Calculated properties

[r2SCAN meta-GGA] C40 chromium disilicide [P6222, hexagonal], -1% axial strain in the [0001] direction: mean transverse strain = 0.223 %
[r2SCAN meta-GGA] Ti2CoPd2Si4 [P-3m1, trigonal], +1.6% axial strain in the [11-20] direction: mean transverse strain = -0.559 %
[r2SCAN meta-GGA] MoN [P63/mmc], +1.6% uniaxial strain along [1-100]: mean transverse strain = -0.368 %
[r2SCAN+rVV10] SnPtS3Te [P3m1, trigonal], +1.6% axial strain in the [11-20] direction: mean transverse strain = -0.576 %
[HSE06 hybrid DFT] Mg3BN3 (magnesium boronitride) [P4/mmm, tetragonal], +1% axial strain in the [001] direction: mean transverse strain = -0.161 %
[HSE06 hybrid DFT] Cu2GaAlS4 [I-4, tetragonal], +1.5% axial strain in the [110] direction: mean transverse strain = -0.422 %
[HSE06 hybrid DFT] 36H-carborundum [P3m1, trigonal], +3% axial strain in the [0001] direction: mean transverse strain = -0.232 %
[r2SCAN meta-GGA] trigonal BaSi2 [P-3m1], +1.6% uniaxial strain along [11-20]: mean transverse strain = -0.431 %
[r2SCAN meta-GGA] Cd5S4Se [I4/m], +2% uniaxial strain along [001]: mean transverse strain = -0.526 %
[HSE06 hybrid DFT] zircon-type ytterbium orthoarsenate, -1.5% axial strain in the [001] direction: mean transverse strain = 0.498 %
[HSE06 hybrid DFT] CsKTeSe [P3m1], +1.2% uniaxial strain along [11-20]: mean transverse strain = -0.307 %
[r2SCAN meta-GGA] ZrTiPd2Cu2Al2 [P-4m2, tetragonal], +2.25% axial strain in the [001] direction: mean transverse strain = -0.934 %